When ZrMoN (P4/nmm) (-1% uniaxial strain along [110]) is calculated with LDA, the density of states within about 0.2 eV of the Fermi energy is 0.432 states/eV per atom.

When MgHfZnGa (Pmmm) (lattice parameters set to MgTiZnGa values) is calculated with r2SCAN+SOC, the density of states within about 0.2 eV of the Fermi energy is 0.288 states/eV per atom and the mean Fermi velocity ⟨vF⟩ is 6.708 10⁵ m/s.

We ran HSE03 on Ta₈Au (I4/mmm) and found that its density of states within about 0.2 eV of the Fermi energy is 0.620 states/eV per atom.

We ran HSEsol on CaNiZn (Imma) (lattice parameters set to CaNiAu values) and found that its density of states within about 0.2 eV of the Fermi energy is 0.492 states/eV per atom.

We ran r2SCAN+SOC on SrCaAuCu (Amm2) and found that its density of states within about 0.2 eV of the Fermi energy is 0.558 states/eV per atom and its mean Fermi velocity ⟨vF⟩ is 4.642 10⁵ m/s.

We ran HSE06 on Ta₅W (P3̄m1) (external pressure of 8 GPa) and found that its density of states within about 0.2 eV of the Fermi energy is 0.782 states/eV per atom.

When CaAu₂In (P4/mmm) is calculated with LDA, the density of states within about 0.2 eV of the Fermi energy is 0.368 states/eV per atom and the mean Fermi velocity ⟨vF⟩ is 8.779 10⁵ m/s.

When CaYPt₄Zn₂ (P6̄m2) is calculated with HSE06, the density of states within about 0.2 eV of the Fermi energy is 0.332 states/eV per atom.